Relaxed structures from a DFT study of the reaction O-As(OEt)2* + Sb(SiMe3)3 → O-As(OEt)(Sb(SiMe3)2)* + SiMe3(OEt) (ligand swap with a co-reactant; following O-H* + As(OEt)3 → O-As(OEt)2* + EtOH; the grafted As is bonded to one O of the surface) on α-cristobalite SiO2(101) with 4.9 single silanols per nm²

They can include metastable forms and reference structures, such as a clean host or a free molecule. Learned potentials proposed many of the starting structures, and made any amorphous part.

A molecule (AsC6H15O3), relaxed in r2SCAN+rVV10:
25
AsC6H15O3
As 0.967 -0.559 0.95
C 2.522 2.29 -1.436
C 2.147 1.686 -0.103
O 1.128 0.706 -0.317
H 2.908 1.523 -2.108
H 1.649 2.748 -1.904
H 3.287 3.058 -1.307
H 1.772 2.457 0.58
H 3.028 1.23 0.37
C -1.183 -2.902 -1.539
C -0.038 -1.998 -1.149
O -0.367 -1.376 0.099
H -2.104 -2.326 -1.634
H -0.975 -3.384 -2.496
H -1.335 -3.675 -0.785
H 0.128 -1.224 -1.906
H 0.891 -2.577 -1.054
C -2.452 0.162 2.164
C -1.234 0.95 1.738
O -0.032 0.269 2.143
H -2.475 -0.8 1.654
H -2.437 -0.011 3.241
H -3.361 0.714 1.915
H -1.227 1.111 0.657
H -1.208 1.928 2.227

A slab (AsC4H25O66Si32), relaxed in r2SCAN+rVV10 with the first 40 atoms held:
128
Lattice="12.8567 0 0 -2.0524 12.6918 0 0 0 25" pbc="T T F"
H 7.08 2.814 6
H 3.353 5.987 6
H -0.375 9.16 6
H 8.755 12.333 6
H 1.73 0.184 6.474
H 10.859 3.357 6.474
H 7.132 6.53 6.474
H 3.405 9.703 6.474
O 5.86 1.102 7.332
O 2.133 4.275 7.332
O 11.262 7.448 7.332
O 7.535 10.621 7.332
Si 6.589 2.542 7.355
Si 2.862 5.715 7.355
Si -0.866 8.888 7.355
Si 8.264 12.061 7.355
Si 2.254 0.295 7.843
O 9.267 0.518 7.774
Si 11.383 3.467 7.843
O 5.539 3.691 7.774
Si 7.656 6.64 7.843
O 1.812 6.864 7.774
Si 3.929 9.813 7.843
O 10.941 10.037 7.774
O 0 2.816 7.898
O 9.129 5.989 7.898
O 5.402 9.162 7.898
O 1.675 12.335 7.898
Si 5.232 0.017 8.345
O 2.383 1.84 8.29
Si 1.505 3.19 8.345
O 11.512 5.013 8.29
Si 10.634 6.363 8.345
O 7.785 8.186 8.29
Si 6.907 9.536 8.345
O 4.058 11.358 8.29
O 7.806 2.577 8.414
O 4.078 5.75 8.414
O 0.351 8.923 8.414
O 9.481 12.096 8.414
Si 10.776 11.238 8.848
Si 9.108 1.72 8.854
O 10.408 2.678 8.864
Si 5.378 4.892 8.856
O 6.681 5.847 8.863
Si 1.65 8.066 8.855
O 2.954 9.02 8.864
O -0.774 12.188 8.866
O 5.236 0.644 9.836
O 1.522 3.84 9.816
O 10.662 7.002 9.824
O 6.947 10.171 9.823
O 10.528 10.667 10.338
O 8.942 1.151 10.358
O 5.191 4.332 10.362
O 1.458 7.509 10.361
O 0.116 2.132 11.235
O 9.206 5.322 11.225
O 5.481 8.497 11.219
Si 4.594 0.394 11.297
Si 0.864 3.571 11.257
Si 9.988 6.741 11.26
Si 6.27 9.913 11.256
O 1.75 11.669 11.258
O -0.181 4.756 11.596
O 8.961 7.94 11.596
O 5.253 11.12 11.582
O 3.591 1.603 11.669
Si 9.411 1.356 11.897
Si 5.659 4.532 11.902
Si 1.921 7.694 11.903
Si 11.042 10.839 11.861
O -0.346 10.193 12.003
O 7.134 3.928 12.148
O 3.402 7.102 12.138
O 10.888 0.764 12.163
O 9.508 2.92 12.288
O 5.773 6.097 12.295
O 2.019 9.25 12.334
O -1.672 12.394 12.277
O 5.774 0.387 12.404
Si 12.446 1.107 12.385
O 2.033 3.624 12.365
Si 8.682 4.302 12.378
O 11.143 6.757 12.393
Si 4.947 7.481 12.371
O 7.421 9.926 12.393
Si 1.169 10.624 12.355
Si -0.397 5.882 12.743
Si 8.738 9.057 12.748
Si 5.053 12.228 12.748
O 8.356 0.561 12.829
Si 3.334 2.755 12.787
O 0.879 6.873 12.832
O 10.013 10.051 12.833
O 4.619 3.742 12.854
O -0.147 1.797 13.84
O 8.912 5.012 13.831
O 5.163 8.209 13.82
O 1.256 11.358 13.786
H 0.782 1.83 14.122
O 2.91 2.13 14.213
H 9.819 4.972 14.167
O -0.747 5.159 14.161
H 6.063 8.167 14.172
O 8.402 8.328 14.165
H 4.968 10.522 14.183
O 4.848 11.48 14.177
H -0.381 4.28 14.31
H 8.715 7.422 14.277
H 3.46 1.439 14.653
H 6.374 1.801 14.738
H -0.557 12.415 14.91
As 1.925 11.192 15.427
O 4.334 0.27 15.48
H 10.768 10.552 15.504
H 5.266 2.77 15.717
C 6.007 1.971 15.752
H 10.055 12.116 15.923
C -0.663 12.099 15.951
C 10.862 11.419 16.158
C 5.418 0.706 16.329
O 0.39 11.173 16.285
H 6.844 2.307 16.367
H 4.124 12.611 16.376
H 1.493 0.289 16.591
H 10.75 11.089 17.192
H 5.029 0.879 17.338

A slab (AsC4H25O66Si32), relaxed in r2SCAN+rVV10 with the first 40 atoms held:
128
Lattice="12.8567 0 0 -2.0524 12.6918 0 0 0 25" pbc="T T F"
H 7.08 2.814 6
H 3.353 5.987 6
H -0.375 9.16 6
H 8.755 12.333 6
H 1.73 0.184 6.474
H 10.859 3.357 6.474
H 7.132 6.53 6.474
H 3.405 9.703 6.474
O 5.86 1.102 7.332
O 2.133 4.275 7.332
O 11.262 7.448 7.332
O 7.535 10.621 7.332
Si 6.589 2.542 7.355
Si 2.862 5.715 7.355
Si -0.866 8.888 7.355
Si 8.264 12.061 7.355
Si 2.254 0.295 7.843
O 9.267 0.518 7.774
Si 11.383 3.467 7.843
O 5.539 3.691 7.774
Si 7.656 6.64 7.843
O 1.812 6.864 7.774
Si 3.929 9.813 7.843
O 10.941 10.037 7.774
O 0 2.816 7.898
O 9.129 5.989 7.898
O 5.402 9.162 7.898
O 1.675 12.335 7.898
Si 5.232 0.017 8.345
O 2.383 1.84 8.29
Si 1.505 3.19 8.345
O 11.512 5.013 8.29
Si 10.634 6.363 8.345
O 7.785 8.186 8.29
Si 6.907 9.536 8.345
O 4.058 11.358 8.29
O 7.806 2.577 8.414
O 4.078 5.75 8.414
O 0.351 8.923 8.414
O 9.481 12.096 8.414
Si 10.775 11.238 8.847
Si 9.108 1.719 8.854
O 10.408 2.678 8.863
Si 5.378 4.892 8.856
O 6.681 5.847 8.863
Si 1.65 8.066 8.855
O 2.953 9.02 8.864
O -0.774 12.187 8.866
O 5.233 0.632 9.841
O 1.523 3.839 9.817
O 10.665 7.007 9.822
O 6.945 10.174 9.822
O 10.52 10.662 10.332
O 8.947 1.148 10.358
O 5.193 4.33 10.361
O 1.46 7.508 10.361
O 0.134 2.128 11.243
O 9.217 5.321 11.218
O 5.476 8.507 11.221
Si 4.603 0.398 11.31
Si 0.873 3.571 11.262
Si 9.992 6.742 11.257
Si 6.27 9.92 11.258
O 1.756 11.676 11.304
O -0.176 4.752 11.604
O 8.96 7.935 11.597
O 5.26 11.132 11.587
O 3.602 1.613 11.67
Si 9.425 1.356 11.894
Si 5.67 4.535 11.897
Si 1.927 7.691 11.902
Si 11.044 10.829 11.851
O -0.346 10.174 11.974
O 7.145 3.93 12.139
O 3.408 7.098 12.133
O 10.901 0.761 12.157
O 9.523 2.921 12.278
O 5.785 6.102 12.281
O 2.025 9.246 12.335
O -1.66 12.382 12.267
O 5.789 0.402 12.412
Si 12.461 1.096 12.386
O 2.045 3.632 12.368
Si 8.694 4.3 12.37
O 11.149 6.759 12.388
Si 4.953 7.481 12.369
O 7.423 9.925 12.392
Si 1.158 10.61 12.369
Si -0.393 5.885 12.743
Si 8.739 9.055 12.747
O 8.374 0.566 12.832
Si 3.347 2.764 12.789
O 0.886 6.87 12.832
O 10.016 10.044 12.826
Si 5.065 12.241 12.755
O 4.632 3.752 12.855
O -0.132 1.772 13.846
O 8.922 5.009 13.824
O 5.169 8.199 13.821
O 1.178 11.292 13.83
H 0.799 1.816 14.121
O 2.934 2.134 14.217
H 9.829 4.967 14.16
O -0.753 5.175 14.166
H 6.067 8.149 14.177
O 8.403 8.329 14.166
H 5.013 10.537 14.195
O 4.861 11.49 14.182
H -0.356 4.316 14.346
H 8.727 7.429 14.285
H 3.477 1.413 14.622
H 11.081 10.528 15.234
H -0.377 12.585 15.226
O 4.382 0.249 15.365
As 2 11.165 15.401
H 5.856 1.581 15.794
H 10.188 11.905 15.896
C 11.034 11.234 16.065
C -0.546 12.034 16.155
C 5.344 0.762 16.306
O 0.559 11.144 16.411
H 4.041 12.683 16.515
H 1.472 0.062 16.977
H 10.86 10.674 16.984
H 3.921 2.002 17.338
C 4.666 1.239 17.57
H 4.166 0.413 18.079
H 5.399 1.671 18.254

A slab (AsC4H25O66Si32), relaxed in r2SCAN+rVV10 with the first 40 atoms held:
128
Lattice="12.8567 0 0 -2.0524 12.6918 0 0 0 25" pbc="T T F"
H 7.08 2.814 6
H 3.353 5.987 6
H -0.375 9.16 6
H 8.755 12.333 6
H 1.73 0.184 6.474
H 10.859 3.357 6.474
H 7.132 6.53 6.474
H 3.405 9.703 6.474
O 5.86 1.102 7.332
O 2.133 4.275 7.332
O 11.262 7.448 7.332
O 7.535 10.621 7.332
Si 6.589 2.542 7.355
Si 2.862 5.715 7.355
Si -0.866 8.888 7.355
Si 8.264 12.061 7.355
Si 2.254 0.295 7.843
O 9.267 0.518 7.774
Si 11.383 3.467 7.843
O 5.539 3.691 7.774
Si 7.656 6.64 7.843
O 1.812 6.864 7.774
Si 3.929 9.813 7.843
O 10.941 10.037 7.774
O 0 2.816 7.898
O 9.129 5.989 7.898
O 5.402 9.162 7.898
O 1.675 12.335 7.898
Si 5.232 0.017 8.345
O 2.383 1.84 8.29
Si 1.505 3.19 8.345
O 11.512 5.013 8.29
Si 10.634 6.363 8.345
O 7.785 8.186 8.29
Si 6.907 9.536 8.345
O 4.058 11.358 8.29
O 7.806 2.577 8.414
O 4.078 5.75 8.414
O 0.351 8.923 8.414
O 9.481 12.096 8.414
Si 10.775 11.238 8.848
Si 9.108 1.72 8.854
O 10.408 2.678 8.864
Si 5.377 4.892 8.857
O 6.681 5.846 8.864
Si 1.65 8.066 8.855
O 2.954 9.019 8.864
O -0.774 12.188 8.866
O 5.242 0.645 9.836
O 1.521 3.839 9.816
O 10.664 7.002 9.824
O 6.947 10.17 9.824
O 10.528 10.665 10.337
O 8.941 1.152 10.359
O 5.185 4.333 10.363
O 1.457 7.509 10.361
O 0.118 2.13 11.239
O 9.214 5.315 11.22
O 5.487 8.487 11.219
O 1.753 11.66 11.235
Si 4.594 0.387 11.293
Si 0.867 3.569 11.259
Si 9.99 6.737 11.259
Si 6.272 9.906 11.257
O -0.179 4.753 11.601
O 8.96 7.931 11.597
O 5.25 11.11 11.582
O 3.587 1.591 11.67
Si 9.409 1.353 11.898
Si 5.657 4.525 11.903
Si 1.92 7.694 11.902
Si 11.043 10.836 11.86
O -0.344 10.193 12.001
O 7.136 3.926 12.136
O 3.401 7.101 12.136
O 10.887 0.763 12.164
O 9.505 2.916 12.295
O 5.767 6.089 12.304
O 2.019 9.249 12.334
Si 1.173 10.626 12.343
O -1.674 12.39 12.277
O 5.768 0.375 12.41
Si 12.446 1.105 12.387
O 2.04 3.622 12.362
Si 8.682 4.3 12.373
O 11.145 6.754 12.393
Si 4.947 7.476 12.373
O 7.423 9.921 12.393
Si -0.395 5.881 12.745
Si 8.74 9.051 12.747
Si 5.051 12.219 12.746
O 8.354 0.552 12.827
Si 3.334 2.743 12.788
O 0.879 6.873 12.832
O 10.015 10.044 12.831
O 4.625 3.724 12.855
O -0.146 1.79 13.843
O 8.905 5.018 13.824
O 5.16 8.21 13.819
O 1.276 11.382 13.762
H 0.785 1.826 14.122
O 2.9 2.121 14.212
H 9.808 4.972 14.168
O -0.744 5.161 14.165
H 6.06 8.168 14.173
O 8.406 8.321 14.165
H 4.95 10.509 14.176
O 4.847 11.47 14.176
H -0.377 4.283 14.315
H 8.708 7.411 14.269
H 3.406 1.395 14.651
H -0.618 12.325 14.911
H 6.191 0.829 15.412
As 1.921 11.171 15.411
H 10.73 10.445 15.516
O 4.2 0.268 15.581
C -0.691 11.988 15.949
H 10.027 11.997 15.994
C 5.393 0.836 16.157
O 0.373 11.057 16.233
C 10.844 11.298 16.186
H 5.131 1.876 16.367
H 1.482 0.166 16.602
H 10.769 10.945 17.215
H 4.13 11.812 17.208
C 5.836 0.133 17.42
H 6.669 0.675 17.869
H 5.022 0.087 18.146

A slab (AsC4H25O66Si32), relaxed in r2SCAN+rVV10 with the first 40 atoms held:
128
Lattice="12.8567 0 0 -2.0524 12.6918 0 0 0 25" pbc="T T F"
H 7.08 2.814 6
H 3.353 5.987 6
H -0.375 9.16 6
H 8.755 12.333 6
H 1.73 0.184 6.474
H 10.859 3.357 6.474
H 7.132 6.53 6.474
H 3.405 9.703 6.474
O 5.86 1.102 7.332
O 2.133 4.275 7.332
O 11.262 7.448 7.332
O 7.535 10.621 7.332
Si 6.589 2.542 7.355
Si 2.862 5.715 7.355
Si -0.866 8.888 7.355
Si 8.264 12.061 7.355
Si 2.254 0.294 7.843
O 9.266 0.518 7.774
Si 11.383 3.467 7.843
O 5.539 3.691 7.774
Si 7.656 6.64 7.843
O 1.812 6.864 7.774
Si 3.929 9.813 7.843
O 10.942 10.037 7.774
O 0 2.816 7.898
O 9.129 5.989 7.898
O 5.402 9.162 7.898
O 1.675 12.335 7.898
Si 5.232 0.017 8.345
O 2.383 1.84 8.29
Si 1.505 3.19 8.345
O 11.512 5.013 8.29
Si 10.634 6.363 8.345
O 7.785 8.186 8.29
Si 6.907 9.536 8.345
O 4.058 11.358 8.29
O 7.806 2.577 8.414
O 4.078 5.75 8.414
O 0.351 8.923 8.414
O 9.48 12.096 8.414
Si 10.775 11.238 8.847
Si 9.108 1.719 8.854
O 10.407 2.678 8.864
Si 5.377 4.891 8.857
O 6.68 5.847 8.864
Si 1.65 8.066 8.854
O 2.954 9.02 8.864
O -0.775 12.188 8.866
O 5.243 0.65 9.833
O 1.519 3.838 9.818
O 10.659 7.001 9.826
O 6.945 10.174 9.823
O 10.525 10.656 10.332
O 8.945 1.142 10.354
O 5.191 4.328 10.362
O 1.462 7.508 10.36
O 9.212 5.328 11.238
O 5.503 8.493 11.231
O 1.762 11.669 11.243
Si 4.601 0.396 11.293
O 0.113 2.143 11.25
Si 0.869 3.577 11.265
Si 9.993 6.746 11.266
Si 6.279 9.915 11.262
O -0.167 4.768 11.612
O 8.97 7.946 11.608
O 5.256 11.115 11.596
O 3.592 1.6 11.667
Si 11.057 10.835 11.847
Si 9.421 1.348 11.891
Si 5.669 4.522 11.9
Si 1.937 7.697 11.897
O -0.331 10.184 11.977
O 7.145 3.915 12.135
O 3.416 7.1 12.129
O 10.896 0.749 12.157
O -1.651 12.393 12.246
O 9.525 2.914 12.269
O 5.785 6.086 12.294
O 2.04 9.255 12.323
Si 1.18 10.623 12.336
O 5.779 0.392 12.402
Si 12.454 1.097 12.385
O 2.044 3.625 12.369
Si 8.691 4.29 12.377
O 11.152 6.765 12.396
Si 4.962 7.471 12.374
O 7.437 9.94 12.393
O 8.364 0.563 12.827
Si 3.342 2.75 12.788
Si -0.384 5.901 12.75
O 0.894 6.888 12.835
Si 8.752 9.073 12.753
O 10.034 10.057 12.835
Si 5.057 12.234 12.753
O 4.632 3.731 12.855
O 8.914 4.974 13.842
O 5.172 8.188 13.828
O 1.253 11.36 13.767
O -0.14 1.749 13.854
H 0.791 1.79 14.129
O 2.918 2.123 14.214
H 9.817 4.923 14.184
O -0.737 5.202 14.179
H 6.07 8.141 14.185
O 8.408 8.363 14.178
H 4.99 10.547 14.21
O 4.845 11.5 14.189
H 8.786 7.493 14.342
H -0.282 4.384 14.402
H 3.462 1.423 14.648
H 6.407 1.788 14.871
H -0.655 12.27 14.875
As 1.92 11.165 15.404
O 4.324 0.243 15.481
H 10.698 10.496 15.749
H 5.23 2.737 15.791
C 5.976 1.944 15.862
C -0.677 12.043 15.943
H 10.048 12.103 16.101
O 0.385 11.122 16.264
C 10.862 11.41 16.32
C 5.364 0.667 16.387
H 1.545 0.28 16.496
H 6.769 2.278 16.533
H 4.07 12.573 16.457
H 4.926 0.821 17.379
H 10.839 11.167 17.383

A slab (AsC4H25O66Si32), relaxed in r2SCAN+rVV10 with the first 40 atoms held:
128
Lattice="12.8567 0 0 -2.0524 12.6918 0 0 0 30" pbc="T T F"
H 7.08 2.814 6
H 3.353 5.987 6
H -0.375 9.16 6
H 8.755 12.333 6
H 1.73 0.184 6.474
H 10.859 3.357 6.474
H 7.132 6.53 6.474
H 3.405 9.703 6.474
O 5.86 1.102 7.332
O 2.133 4.275 7.332
O 11.262 7.448 7.332
O 7.535 10.621 7.332
Si 6.589 2.542 7.355
Si 2.862 5.715 7.355
Si -0.866 8.888 7.355
Si 8.264 12.061 7.355
Si 2.254 0.295 7.843
O 9.267 0.518 7.774
Si 11.383 3.467 7.843
O 5.539 3.691 7.774
Si 7.656 6.64 7.843
O 1.812 6.864 7.774
Si 3.929 9.813 7.843
O 10.941 10.037 7.774
O 0 2.816 7.898
O 9.129 5.989 7.898
O 5.402 9.162 7.898
O 1.675 12.335 7.898
Si 5.232 0.017 8.345
O 2.383 1.84 8.29
Si 1.505 3.19 8.345
O 11.512 5.013 8.29
Si 10.634 6.363 8.345
O 7.785 8.186 8.29
Si 6.907 9.536 8.345
O 4.058 11.358 8.29
O 7.806 2.577 8.414
O 4.078 5.75 8.414
O 0.351 8.923 8.414
O 9.481 12.096 8.414
Si 10.775 11.238 8.848
Si 9.108 1.72 8.854
O 10.407 2.678 8.864
Si 5.378 4.892 8.856
O 6.681 5.846 8.863
Si 1.65 8.066 8.855
O 2.954 9.02 8.864
O -0.774 12.188 8.866
O 5.237 0.644 9.835
O 1.522 3.839 9.816
O 10.662 7.001 9.825
O 6.946 10.172 9.823
O 10.528 10.665 10.337
O 8.943 1.15 10.357
O 5.19 4.332 10.362
O 1.458 7.508 10.361
O 0.118 2.132 11.237
O 9.211 5.32 11.227
O 5.488 8.493 11.221
Si 4.597 0.392 11.297
Si 0.867 3.57 11.259
Si 9.991 6.739 11.262
Si 6.273 9.911 11.258
O 1.755 11.666 11.256
O -0.178 4.755 11.6
O 8.963 7.937 11.6
O 5.253 11.115 11.586
O 3.592 1.6 11.669
Si 9.414 1.353 11.896
Si 5.662 4.528 11.901
Si 1.925 7.693 11.902
Si 11.046 10.836 11.858
O -0.342 10.189 11.995
O 7.137 3.923 12.141
O 3.406 7.1 12.134
O 10.891 0.76 12.16
O 9.512 2.917 12.287
O 5.776 6.093 12.296
O 2.024 9.249 12.333
O -1.667 12.391 12.272
O 5.778 0.386 12.403
Si 12.449 1.103 12.385
O 2.037 3.622 12.365
Si 8.684 4.297 12.377
O 11.147 6.756 12.394
Si 4.951 7.477 12.371
O 7.426 9.927 12.392
Si 1.172 10.622 12.352
Si -0.393 5.883 12.745
Si 8.742 9.058 12.749
Si 5.055 12.227 12.75
O 8.36 0.557 12.828
Si 3.337 2.752 12.788
O 0.884 6.873 12.832
O 10.019 10.048 12.832
O 4.623 3.737 12.854
O -0.145 1.787 13.842
O 8.908 5.004 13.832
O 5.165 8.205 13.82
O 1.252 11.355 13.783
H 0.785 1.821 14.123
O 2.912 2.127 14.214
H 9.812 4.959 14.174
O -0.742 5.165 14.166
H 6.064 8.163 14.174
O 8.403 8.333 14.168
H 4.969 10.524 14.188
O 4.85 11.482 14.18
H -0.363 4.294 14.325
H 8.726 7.433 14.29
H 3.461 1.434 14.653
H 6.384 1.805 14.764
H -0.558 12.407 14.917
As 1.928 11.187 15.421
O 4.338 0.265 15.471
H 10.776 10.536 15.513
H 5.259 2.767 15.732
C 6.002 1.97 15.773
H 10.058 12.097 15.936
C -0.66 12.088 15.957
C 10.869 11.403 16.168
C 5.409 0.7 16.337
O 0.398 11.165 16.287
H 6.829 2.305 16.402
H 4.116 12.607 16.39
H 1.495 0.277 16.598
H 10.762 11.072 17.202
H 5.006 0.868 17.341

A slab (AsC13H52O66SbSi35), relaxed in r2SCAN+rVV10 with the first 40 atoms held:
168
Lattice="12.8567 0 0 -2.0524 12.6918 0 0 0 30" pbc="T T F"
H 7.08 2.814 6
H 3.353 5.987 6
H -0.375 9.16 6
H 8.755 12.333 6
H 1.73 0.184 6.474
H 10.859 3.357 6.474
H 7.132 6.53 6.474
H 3.405 9.703 6.474
O 5.86 1.102 7.332
O 2.133 4.275 7.332
O 11.262 7.448 7.332
O 7.535 10.621 7.332
Si 6.589 2.542 7.355
Si 2.862 5.715 7.355
Si -0.866 8.888 7.355
Si 8.264 12.061 7.355
Si 2.254 0.295 7.843
O 9.267 0.518 7.774
Si 11.383 3.467 7.843
O 5.539 3.691 7.774
Si 7.656 6.64 7.843
O 1.812 6.864 7.774
Si 3.929 9.813 7.843
O 10.941 10.037 7.774
O 0 2.816 7.898
O 9.129 5.989 7.898
O 5.402 9.162 7.898
O 1.675 12.335 7.898
Si 5.232 0.017 8.345
O 2.383 1.84 8.29
Si 1.505 3.19 8.345
O 11.512 5.013 8.29
Si 10.634 6.363 8.345
O 7.785 8.186 8.29
Si 6.907 9.536 8.345
O 4.058 11.358 8.29
O 7.806 2.577 8.414
O 4.078 5.75 8.414
O 0.351 8.923 8.414
O 9.481 12.096 8.414
Si 9.108 1.72 8.854
O 10.408 2.678 8.863
Si 5.378 4.892 8.856
O 6.68 5.847 8.863
Si 1.651 8.068 8.854
O 2.955 9.02 8.864
Si 10.775 11.237 8.852
O -0.773 12.186 8.866
O 5.226 0.626 9.842
O 1.53 3.847 9.81
O 10.664 7 9.825
O 6.945 10.17 9.825
O 10.526 10.672 10.344
O 8.945 1.155 10.36
O 5.192 4.328 10.36
O 1.456 7.519 10.361
O 0.142 2.108 11.212
Si 0.866 3.558 11.243
O 9.195 5.324 11.22
O 5.488 8.499 11.232
Si 4.604 0.386 11.315
Si 9.989 6.736 11.26
Si 6.278 9.915 11.265
O 1.777 11.652 11.325
O -0.205 4.722 11.573
O 8.971 7.939 11.601
O 5.265 11.124 11.598
O 3.591 1.593 11.671
Si 9.423 1.363 11.895
Si 5.66 4.526 11.9
Si 1.919 7.681 11.904
Si 11.045 10.834 11.868
O -0.344 10.185 11.994
O 7.134 3.919 12.147
O 3.406 7.099 12.123
O 10.902 0.773 12.154
O 9.518 2.928 12.287
O 5.776 6.091 12.292
O -1.665 12.387 12.292
O 5.8 0.409 12.404
Si 12.462 1.105 12.377
O 2.033 3.627 12.351
Si 8.68 4.302 12.375
O 11.145 6.731 12.393
Si 4.95 7.474 12.373
O 2.001 9.225 12.381
O 7.431 9.922 12.399
Si 1.16 10.607 12.403
Si -0.4 5.843 12.727
O 8.378 0.568 12.834
Si 3.328 2.754 12.779
O 4.618 3.736 12.849
O 0.886 6.819 12.804
Si 8.747 9.052 12.757
O 10.018 10.048 12.843
Si 5.069 12.242 12.758
O -0.131 1.826 13.82
O 8.905 5.017 13.828
O 5.154 8.185 13.831
O 1.182 11.312 13.853
H 0.799 1.853 14.106
O -0.731 5.097 14.14
O 2.898 2.133 14.206
H -0.434 4.181 14.222
H 9.808 4.966 14.171
H 6.053 8.146 14.186
O 8.41 8.31 14.168
H 4.998 10.554 14.223
O 4.862 11.508 14.193
H 8.691 7.39 14.255
H 3.47 1.438 14.626
H 6.446 1.985 14.802
H 3.055 6.442 14.762
H 0.167 7.79 14.9
H 3.23 4.708 15.062
H -0.51 12.464 15.075
O 4.433 0.335 15.332
H 1.669 5.499 15.309
H 11.297 7.93 15.259
C 2.748 5.624 15.416
H -0.501 9.335 15.436
As 2.015 11.249 15.432
C -0.56 8.254 15.568
H 5.184 2.886 15.651
C 5.964 2.132 15.771
C -0.544 12.18 16.13
C 5.391 0.833 16.288
H -1.437 11.565 16.274
H 6.184 0.09 16.418
H 6.708 2.516 16.471
O 0.576 11.334 16.452
H 5.435 6.973 16.596
H 0.574 1.288 16.828
H 2.341 1.344 16.853
H 5.61 5.24 16.909
H -0.243 5.337 16.89
C 1.475 0.704 17.029
Si 3.252 5.958 17.186
C 5.118 6.157 17.249
H 4.892 0.979 17.253
H 11.017 5.895 17.385
Si -0.245 7.779 17.355
C -0.768 5.991 17.589
H 3.269 3.584 17.833
Sb 2.243 8.225 17.889
H 1.467 0.408 18.079
H 1.697 4.293 18.219
C 2.773 4.475 18.236
H 10.532 8.854 18.16
H 5.475 6.378 18.257
H -0.933 9.928 18.375
C -1.273 8.893 18.461
H -0.583 5.632 18.602
H 3.083 4.583 19.277
H -1.215 8.603 19.512
Si 2.138 7.811 20.427
H 1.148 5.516 20.523
H 4.181 6.382 20.593
H -0.099 6.747 20.733
H 4.597 8.092 20.713
H 0.663 9.763 20.9
C 0.931 6.483 20.979
C 3.861 7.34 21.007
H 2.362 10.221 20.998
C 1.647 9.431 21.236
H 0.992 6.364 22.065
H 3.883 7.256 22.097
H 1.613 9.32 22.324
